DFT results

## SiHMe3 adsorbed on amorphous HfO2 with 6.7 F per nm², coverage 0.84 per nm², intact
r2SCAN+rVV10 results
remark: one small patch, and a learned potential made the glass; the surface is metastable, as it has a lower form
shortest interfacial H-Hf bond, adsorbate H to substrate Hf: 2.18 Å
maximum change in Si–H bond length upon adsorption: 0.019 Å
maximum change in Si–C bond length upon adsorption: -0.011 Å